Compound & Space group & System & Theory & Remark & VBM depth below vacuum [eV] \\
\hline
Mg2SeTe & R3m & (11-20) surface, 15.3 Å film & HSE06 & - & 6.24 \\
triclinic In2SiS2Se & #2 & free-standing 2D crystal, 1 layer & HSE06 & - & 5.41 \\
hexagonal diamond elemental silicon & - & (10-11) surface plane, 7.3 Å film, hydrogen-capped & PBEsol & - & 4.74 \\
SnGeSSe3 & P21/m & sheet, 1 layer & HSE12s & - & 6.43 \\
monoclinic HfTiSSe3 & #6 & free-standing 2D crystal, 3 layers & r2SCAN & - & 5.65 \\
Mg2Cd2STe3 & Cm & (010) surface, 8.9 Å film & HISS & - & 6.47 \\
Ge6SiC & Cm & (010) surface, 7.5 Å film & HSE06 & - & 4.92 \\
Ta2Se3 & P21/m & (010) surface, 5.0 Å film & r2SCAN & - & 4.75 \\
Ruddlesden-Popper distrontium titanate & - & (100) surface plane, 5.8 Å film & HSE06 & - & 4.62 \\
Ge6TeSe5 & Cm & (010) surface, 11.9 Å film & PBE0@PBE & - & 5.54 \\
rhombohedral Al4NP3 & #160 & (11-20) surface plane, 5.5 Å film & BEEF-vdW & - & 5.67 \\
monoclinic SrAsH & #11 & (110) surface plane, 6.3 Å film & HISS & - & 4.33 \\
tetragonal ordered In0.6Ga0.4Sb & #119 & (100) surface plane, 6.7 Å film & LDA & - & 4.69 \\
rhombohedral MgPb3SnS5 & #160 & (11-20) surface plane, 6.1 Å film & SCAN & - & 4.62 \\
In4S2Se3Te & - & neutral Se monovacancy (site 2 of 3) in a sheet, 20-atom cell & HSE06 & doubtful & 6.42 \\
trigonal Ga4NP2Sb & #156 & (11-20) surface plane, 3.8 Å film & r2SCAN & - & 5.68 \\
Mg2GeO4 & Pbam & (010) surface, 9.0 Å film & TASK & - & 6.51 \\
SnGe3S2Se2 & R3m & (11-20) surface, 7.8 Å film & HSEsol & - & 5.15 \\
monoclinic RbCuO2 & #15 & (100) surface plane, 12.7 Å film & PBEsol & - & 4.41 \\
cubic PdSnS & #198 & (001) surface plane, 6.1 Å film & SCAN+rVV10 & - & 4.76 \\
cubic Mg6Si2N & #225 & (111) surface plane, 9.8 Å film & r2SCAN & - & 4.04 \\
orthorhombic Ga5PAs3Sb & #44 & (010) surface plane, 4.0 Å film & r2SCAN & - & 5.00 \\
rhombohedral ordered ZnSe0.6Te0.4 & #160 & (11-20) surface plane, 8.2 Å film & vdW-DF & - & 5.48 \\
tetragonal germanium ditelluride & #122 & (110) surface plane, 12.4 Å film & PBEsol & - & 4.96 \\
tetragonal Ag4TeO5 & #87 & (001) surface plane, 7.8 Å film & HSE06 & doubtful: this k-mesh is coarse for a metal & 6.43 \\
monoclinic Ba4TeI4 & #12 & (110) surface plane, 9.2 Å film & HISS+SOC & doubtful: this k-mesh is coarse for a metal & 2.71 \\
hexagonal Al3As2Sb & #186 & (10-10) surface plane, 7.1 Å film & HSE12s & - & 5.25 \\
monoclinic tungsten dioxydichloride & #9 & free-standing 2D crystal, 2 layers & LDA & - & 7.89 \\
orthorhombic dilithium peroxide & #62 & (010) surface plane, 9.8 Å film & LDA & - & 5.40 \\
SnSe3 & P21/m & (100) surface, 16.8 Å film & LDA & - & 4.80 \\
Cd4HgSeTe4 & Imm2 & (100) surface, 9.1 Å film & r2SCAN & - & 5.56 \\
orthorhombic Al5NP3As & #44 & (100) surface plane, 7.5 Å film & HSE06 & - & 5.67 \\